{"formula": "amorphous InGaZnO4 (cooled at 270 K/ps)", "case": "O atom (of a hydroxyl; neighbours Zn at 2.05 Å (which has 4 O), In at 2.22 Å (5 O), In at 2.25 Å (6 O); H at 0.966 Å; 0.97 Å from the defect) at interstitial H (charge +1; as a hydroxyl; nearest metals Zn at 2.5 Å, In at 2.8 Å, In at 2.8 Å, Ga at 3.0 Å and In at 3.1 Å)", "xc": "HSE06 on r2SCAN geometries", "remark": "such values missed their lab check; a learned potential made the glass", "¹⁷O QCC (C_Q) [MHz]": -6.39, "η_Q": 0.26}